Simulation summary

(2×1) Si(001) with H termination everywhere else, band of the antisymmetric deformation of SiH3 bonded to Si (mixed with the antisymmetric deformation of SiH3 bonded to Ge; 2 modes per cell) at the reacting site after the step Si2H6(g) → SiH3* + SiH3* (at the two atoms of one dimer (bare Si and bare Ge)), 2.4 nm² supercell; DFT (PBEsol) (remark: not checked against measurements; the product may have lower forms); infrared intensity (per cell, field normal to the surface): 1.1 km/mol
a-SiO2 (4.1 OH/nm²), band of the umbrella of CH3 bonded to Si (mixed with the rock of CH3 bonded to N; 2 modes per cell) at the reacting site before the step O-H* + O-SiMe2(NMe2)* → (O)2SiMe2* + HNMe2 (earlier: SiMe2(NMe2)2 binds at O-H and loses NMe2 as HNMe2), 1.5 nm² supercell; DFT (PBEsol) (remark: not checked against measurements; one small patch, and a learned potential made the glass); infrared intensity (per cell, field normal to the surface): 27 km/mol
hydroxylated monoclinic HfO2(-111) with terminal and bridging OH densities of 2.3 and 2.3 nm⁻² respectively, band of the bend of OH bonded to two Hf (the 3rd highest in wavenumber of 4 such; one mode per cell) at the reacting site after the step O-H* + Hf(OMe)4 → O-Hf(OMe)3* + MeOH, 1.3 nm² supercell; rev-vdW-DF2 (remark: not checked against measurements; the product may have lower forms); infrared intensity (per cell, field normal to the surface): 14 km/mol
AlN(10-10), with one NH2 on each top Al and one H on each top N, band of the bend of NH bonded to Al and Si (mixed with the Al-N stretch of NH bonded to Al and Si; symmetric Si-C stretch of CH3 bonded to Si; the lower in wavenumber of 2 such; one mode per cell) at the reacting site after the step N-H* + SiMe3(NMe2) → N-SiMe3* + HNMe2, 0.9 nm² cell; DFT (PBEsol) (remark: not checked against measurements; the product may have lower forms; less sure, as it couples to atoms that were held); infrared intensity (per cell, field normal to the surface): 2.7 km/mol
β-Si3N4(0001) with 6.0 NH2 and 6.0 NH per nm², band of the symmetric C-H stretch of CH3 bonded to N (one mode per cell) at the reacting site after the step N-H* + SiMe2(NMe2)2 → N-SiMe(NMe2)2* + CH4, 1.5 nm² cell; DFT (PBEsol) (remark: not checked against measurements; the product may have lower forms); infrared intensity (per cell, field normal to the surface): 31 km/mol
H-terminated Si0.5Ge0.5(100)-(2×1) (one H per dimer atom), band of the antisymmetric C-H stretch of CH3 bonded to Si (6 modes per cell) at the reacting site after the step Si-H* + SiMe3(NMe2) → Si-SiMe3* + HNMe2, 1.2 nm² supercell; rev-vdW-DF2 (remark: not checked against measurements; one random arrangement of the alloy; the product may have lower forms); infrared intensity (per cell, field normal to the surface): 16 km/mol
hydroxylated α-Al2O3(0001) with a bridging OH density of 15.3 nm⁻², band of the rock of CH3 bonded to Si (mixed with the antisymmetric Si-C stretch of CH3 bonded to Si; the lower in wavenumber of 2 such; one mode per cell) at the reacting site after the step O-H* + SiMe2(NMe2)2 → O-SiMe2(NMe2)* + HNMe2, 1.4 nm² supercell; DFT (PBEsol) (remark: not checked against measurements; the product may have lower forms); infrared intensity (per cell, field normal to the surface): 0.7 km/mol